GGA-PBEsol gives VMo2CrO6 [R3] a bulk modulus K of 280 GPa.
PET-MAD-S 1.6 (machine-learned potential) predicts that Cl6GaPbTl [P3, no. 143] has a bulk modulus K of 16 GPa.